Computed values

Task: estimate the DFT-LDA result for tetragonal CuRh₂ScB [P4/mmm, #123].
Answer: N(E) within ~0.2 eV of E_F 0.326 states/eV per atom

Q: What does EAM (force field) give for Co2PdPt5 [I4/mmm] (-1.2% uniaxial strain along [001])?
A: The σ (uniaxial, tension positive) is -1.772 GPa.

Task: estimate the r2SCAN meta-GGA result for orthorhombic Ga₄InAs₂Sb₃ [Imm2, #44].
Answer: first-shell As bond distance (max.) 2.656 Å

Task: estimate the DFT (PBEsol) result for cubic MgNiRuZr [F4̄3m, #216] (remark: without LO-TO splitting).
Answer: ω_max(Γ) 307 cm⁻¹

Task: estimate the r²SCAN+D3(BJ) result for trigonal Zr₃SSe₃Te₂ [P3m1, #156] (remark: without LO-TO splitting).
Answer: ω_max(Γ) 299 cm⁻¹

Task: estimate the r²SCAN50 result for Cs2ZnPbCl6 [Fm-3m].
Answer: volume 29.6 A^3/atom

Q: What does DFT (PBEsol) give for tetragonal RuMo₂ [I4/mmm, #139]?
A: The Debye temperature (elastic) is 353.7 K.

Task: estimate the RPA@r²SCAN result for monoclinic HfMgF₆ [C2/m, #12].
Answer: ΔE_f -3.90 eV per atom